compound & space group & theory & remark & net moment [μB/atom] \\
\hline
LiGdPd2S4 & #131 & DFT-r2SCAN & - & 0.00 \\
PmRhBi & #62 & DFT-r2SCAN & 4f moments left out & 0.00 \\